DFT results

With r²SCAN with HSE06 band edges, we obtain for substitutional platinum on the silicon site in alpha-quartz silica (space group P3221) (remark: a charge may not be stable; a further charge may be stable; the carriers may be the host's own) an upper limit of the stable charge-state range of 2 e. Calculations on substitutional carbon on the molybdenum site in 2H-molybdenum diselenide (space group P63/mmc) with r²SCAN+rVV10 with HSE06 band edges yield an upper limit of the stable charge-state range of 1 e. With HSE06, we obtain for substitutional gallium on the beryllium site in wurtzite beryllium oxide (space group P63mc) (remark: this method missed its lab check) an upper limit of the stable charge-state range of 1 e and a lower end of the stable charge-state range of -3 e. Calculations on interstitial F in zinc-blende InSb (space group F-43m) with HSE06 (remark: a lower state may be missing; a charge may not be stable; a further charge may be stable; this method missed its lab check) yield an upper limit of the stable charge-state range of 1 e and a lower end of the stable charge-state range of -1 e. With r²SCAN with HSE06 band edges, we obtain for Pd on Al's site in zinc-blende AlAs (space group F-43m) an upper limit of the stable charge-state range of 1 e. With r²SCAN with HSE06 band edges, we obtain for potassium at a substitutional site in silicon-I (remark: a further charge may be stable) an upper limit of the stable charge-state range of 1 e and a lower end of the stable charge-state range of -1 e. With r²SCAN+rVV10 with HSE06 band edges, we obtain for substitutional chlorine on the antimony site in cubic aluminum antimonide an upper limit of the stable charge-state range of 2 e. With r²SCAN with HSE06 band edges, we obtain for Co on Si's site in Si2ON2 (space group Cmc21) (remark: this method missed its lab check) an upper limit of the stable charge-state range of 1 e and a lower end of the stable charge-state range of -2 e. Calculations on Sn on Mo's site beside a vacancy of S in free-standing monolayer 2H-MoS2 with HSE06 (remark: a charge is only barely stable) yield a largest stable q (signed) of 1 e and a lowest accessible stable charge state q of -2 e. Calculations on Ga on Zn's site in ZnTe (space group F-43m) with HSE06 (remark: this method missed its lab check) yield an upper limit of the stable charge-state range of 1 e and a lower end of the stable charge-state range of -1 e. With DD-RSH-CAM, we obtain for substitutional carbon on the dysprosium site in C-type dysprosium oxide (24d site, 6-fold O coordination, mean distance 2.28 Å) (remark: a further charge may be stable; this method missed its lab check) an upper limit of the stable charge-state range of 1 e and a lower end of the stable charge-state range of -3 e. With HSE06, we obtain for chromium at an interstitial site in c-boron nitride (remark: a lower state may be missing; a charge may not be stable; this method missed its lab check) an upper limit of the stable charge-state range of 3 e and a lower end of the stable charge-state range of -2 e. Calculations on Ca on In's site in zinc-blende InAs (space group F-43m) with r²SCAN+rVV10 with HSE06 band edges (remark: this method missed its lab check) yield an upper limit of the stable charge-state range of 0.00 e and a lower end of the stable charge-state range of -1 e. With DD-RSH-CAM, we obtain for W on In's site in ZnInGaO4 (space group R3m) (remark: a further charge may be stable) an upper limit of the stable charge-state range of 3 e and a lower end of the stable charge-state range of 0.00 e. Calculations on La on Al's site in wurtzite AlN (space group P63mc) with DD-RSH-CAM yield an upper limit of the stable charge-state range of 2 e and a lower end of the stable charge-state range of 0.00 e. With DD-RSH-CAM, we obtain for interstitial B in cristobalite-like GeSe2 (space group I-42d) (remark: a lower state may be missing; a charge may not be stable; this method missed its lab check) an upper limit of the stable charge-state range of 3 e. Calculations on substitutional boron on the oxygen site in tetragonal hafnium oxide with HSE06 yield an upper limit of the stable charge-state range of 5 e and a lower end of the stable charge-state range of -3 e. With r²SCAN+rVV10 with HSE06 band edges, we obtain for Pd on W's site in 2H-WSe2 (space group P63/mmc) an upper limit of the stable charge-state range of 1 e. Calculations on Au on C's site in 3C-SiC (space group F-43m) with r²SCAN with HSE06 band edges (remark: a further charge may be stable) yield an upper limit of the stable charge-state range of 3 e and a lower end of the stable charge-state range of 0.00 e. Calculations on hydrogen at an interstitial site in corundum-type gallium oxide with r²SCAN with HSE06 band edges yield an upper limit of the stable charge-state range of 1 e and a lower end of the stable charge-state range of 0.00 e. With HSE06, we obtain for sodium at an interstitial site in monoclinic zirconia (remark: a lower state may be missing; a further charge may be stable; this method missed its lab check) an upper limit of the stable charge-state range of 1 e and a lower end of the stable charge-state range of 0.00 e. With HSE06, we obtain for substitutional fluorine on the oxygen site in ordered Hf0.5Zr0.5O2 (space group P21) (ordered alloy, Wyckoff position 2a, neighbors: 2 Zr + 1 Hf + 1 O, mean distance 2.21 Å) (remark: this method missed its lab check) an upper limit of the stable charge-state range of 1 e. With HSE06, we obtain for Co on Al's site in YAl3N4 (space group Cm) (an ordered alloy, on the 2a site with 4 N neighbours at a mean 1.96 Å) (remark: a charge may not be stable; a further charge may be stable; this method missed its lab check) an upper limit of the stable charge-state range of 2 e and a lower end of the stable charge-state range of -3 e. With DD-RSH-CAM, we obtain for Sb on Ta's site in B-Ta2O5 (space group C2/c) (remark: the carriers may be the host's own; a charge may not be stable) an upper limit of the stable charge-state range of 2 e.